First-principles data

Cl7OSTa [Pnma] | r2SCAN+rVV10 | Ta 5d orbital occupancy per atom: 2.8 | VBM-referenced center of mass of the occupied Ta 5d partial DOS: -2.92 eV | O 2p orbital occupancy per atom: 4.7 | VBM-referenced center of mass of the occupied O 2p partial DOS: -4.30 eV | S 3p orbital occupancy per atom: 2.4 | VBM-referenced center of mass of the occupied S 3p partial DOS: -5.48 eV
Cl2CsN2O6 [P-1] | HSE06 | calculated bandgap energy: 0.0 eV
La2IrAu [P21/m] | r2SCAN | ρ × λ (worst axis): 20.9 ×10⁻¹⁶ Ω m²
Ba2P2Pd [C2/m] | r2SCAN+rVV10 | volume: 26 Å³ per atom
DySe4TbTl2 [P2/m] | r2SCAN+rVV10 | E(VB) − E(VB−1): 0.98 eV
La2CeP3 [P-3m1] | HSE06 | calculated bandgap energy: 0.0 eV
Ag3F6I2Tc [P-1] | HSE06 | calculated bandgap energy: 0.0 eV
CsCdCo2Br8 [R-3] | r2SCAN+U+rVV10 | maximum local spin magnetic moment μ_spin within a sphere: 2.61 Bohr magnetons